DFT results

## MgAu2GeO4 (space group I-4)
TASK results
density of states N(E) averaged over approximately EF ± 0.2 eV: 0.314 states/eV per atom

## orthorhombic GaMoB4 (space group Immm)
LDA results
density of states N(E) averaged over approximately EF ± 0.2 eV: 0.384 states/eV per atom